Calculated properties

Task: estimate the RPBE result for AsH<sub>3</sub> on clean TiN(100) (intact molecule, surface coverage 0.86 nm^-2) (remark: the program warned about an electronic state).
Answer: shortest bond length between an As atom of the adsorbate and an Ti atom of the surface 2.98 Å